With PBE0-D3(BJ)/SMD//B3LYP-D4, we obtain for SiF3-H oxidation at the Si-H bond (oxidant: H2O2, solvent: water) (3 further explicit waters, etchant at 1 mol/L, multistep oxidation) (remark: this method missed its lab check; no saddle was found, so a constrained structure stands in for it; in ωB97M-V/SMD it lies below a neighboring minimum, so is no barrier from that side) a Gibbs energy of the first transition state relative to the separated reactants (Si-O forms and H transfer, 25 °C) of 26.7 kJ/mol. Calculations on the cleavage of the Ge–Si bond by aqueous OH⁻ in the GeH(SiH3)F-SiH3 cluster model of SiGe (3 further explicit waters, etchant at 1 mol/L, associative path) with ωB97M-V/SMD//B3LYP-D4 (remark: this method missed its lab check; in ωB97M-V/SMD it lies below a neighboring minimum, so is no barrier from that side) yield a Gibbs energy of the first transition state relative to the separated reactants (Ge-O forms and 2 H transfers, 25 °C) of 31.3 kJ/mol. With LC-ωPBE-D3(BJ)/SMD//B3LYP-D4, we obtain for H3PO4-promoted hydrolytic cleavage of the Si–O bond of Si(NH2)2(OH)-OSiH3 (a cluster representing silicon oxynitride) in water (3 further explicit waters, etchant at 1 mol/L, associative path) (remark: this method missed its lab check; the vibrations don't confirm a saddle) a Gibbs energy of the first transition state relative to the separated reactants (Si-O forms and H transfer, 25 °C) of 5.0 kJ/mol. With LC-ωPBE-D3(BJ)/SMD//B3LYP-D4, we obtain for the breaking of the Si-N bond of the SiN_x model cluster Si(NHSiH3)F2-NHSiH3 by the HF/H3O⁺ pair in water (3 further explicit waters, etchant at 1 mol/L, its parts already together, associative path) (remark: this method missed its lab check; a structure keeps a stray imaginary mode) a Gibbs energy of the first transition state relative to the separated reactants (Si-F forms and H transfer, 25 °C) of 45.8 kJ/mol. Calculations on Si–H bond scission by HF2⁻(aq) in the Si(OSiH3)(SiH3)2–H cluster representing the native oxide of Si (3 further explicit waters, etchant at 1 mol/L, associative path) with LC-ωPBE-D3(BJ)/SMD//B3LYP-D4 (remark: this method missed its lab check; no saddle was found, so a constrained structure stands in for it) yield a Gibbs energy of the first transition state relative to the separated reactants (Si-F forms, 25 °C) of 86.6 kJ/mol. Calculations on aqueous-phase Ge–Si bond scission in the SiGe model cluster GeH2(SiH3)-SiH3 by H2O with the assistance of F⁻ (3 further explicit waters, etchant at 1 mol/L, direct path with no adduct) with ωB97M-V/SMD//B3LYP-D4 (remark: this method missed its lab check; no saddle was found, so a constrained structure stands in for it) yield a Gibbs energy of the first transition state relative to the separated reactants (Ge-O forms, Ge-Si breaks and H transfer, 25 °C) of 174.1 kJ/mol. With ωB97M-V/SMD//B3LYP-D4, we obtain for the aqueous cleavage of the Hf-N bond of Hf(NH2)3-NHHf(NH2)3 (a cluster model of a nitrogen-rich nitride of Hf) by HCl (3 further explicit waters, etchant at 1 mol/L, its parts already together, a path on which the metal first binds the new group) (remark: this method missed its lab check; the vibrations don't confirm a saddle; includes the metal's uptake of water; the metal may hold too few waters; forms with a further bridge, which can be much lower, were left out) a Gibbs energy of the first transition state relative to the separated reactants (Hf-Cl forms, 25 °C) of -414.2 kJ/mol. Calculations on the aqueous oxidation of the Ge-Si bond of Ge(OH)2F-SiH3 (a cluster model of SiGe) by peracetic acid (3 further explicit waters, etchant at 1 mol/L, multistep oxidation) with LC-ωPBE-D3(BJ)/SMD//B3LYP-D4 (remark: this method missed its lab check; in ωB97M-V/SMD it lies below a neighboring minimum, so is no barrier from that side) yield a Gibbs energy of the first transition state relative to the separated reactants (Ge-O forms and H transfer, 25 °C) of 38.4 kJ/mol. Calculations on Si–H bond cleavage in SiH2F-H by OH⁻ in aqueous solution (3 further explicit waters, etchant at 1 mol/L, associative path) with DLPNO-CCSD(T)/CBS//B3LYP-D4 plus ωB97M-V/SMD solvation (remark: this method missed its lab check; no saddle was found, so a constrained structure stands in for it; in ωB97M-V/SMD it lies below a neighboring minimum, so is no barrier from that side) yield a Gibbs energy of the first transition state relative to the separated reactants (Si-O forms and H transfer, 25 °C) of 31.4 kJ/mol. With LC-ωPBE-D3(BJ)/SMD//B3LYP-D4, we obtain for the wet-etch step in which F⁻(aq) cleaves the Ge-Ge bond of Ge(GeH3)(SiH3)(OH)-GeH3 (cluster model of SiGe) (3 further explicit waters, etchant at 1 mol/L, direct path with no adduct) (remark: this method missed its lab check; the vibrations don't confirm a saddle) a Gibbs energy of the first transition state relative to the separated reactants (Ge-F forms and Ge-Ge breaks, 25 °C) of 146.1 kJ/mol. Calculations on the aqueous cleavage of the Ge-O bond of GeF3-OGe(OH)3 (a cluster model of GeO2) by HF (3 further explicit waters, etchant at 1 mol/L, associative path) with ωB97M-V/SMD//B3LYP-D4 (remark: this method missed its lab check; no saddle was found, so a constrained structure stands in for it; in ωB97M-V/SMD it lies below a neighboring minimum, so is no barrier from that side) yield a Gibbs energy of the first transition state relative to the separated reactants (Ge-F forms and H transfer, 25 °C) of 17.5 kJ/mol. With ωB97M-V/C-PCM//B3LYP-D4, we obtain for the aqueous oxidation of the Ge-Si bond of Ge(SiH3)2F-SiH3 (a cluster model of SiGe) by HO2⁻ (3 further explicit waters, etchant at 1 mol/L, multistep oxidation) (remark: this method missed its lab check; no saddle was found, so a constrained structure stands in for it) a Gibbs energy of the first transition state relative to the separated reactants (Si-O forms, 25 °C) of 15.9 kJ/mol.